{"compound": "gas-phase dissociative electron attachment e⁻ + AlF3(SMe2) → AlF2(SMe2)⁻ (as loosely held pieces) + F", "method": "PBE0-D3(BJ)//ωB97X-D3(BJ)", "remark": "not checked against measurements", "0 K thermochemical threshold energy [eV]": 5.47}
{"compound": "the gas-phase dissociative electron attachment e⁻ + Si(vinyl)Cl2 → Si(vinyl)Cl + Cl⁻", "method": "r²SCAN-D4//ωB97X-D3(BJ)", "remark": "not checked against measurements", "0 K thermochemical threshold energy [eV]": -0.02}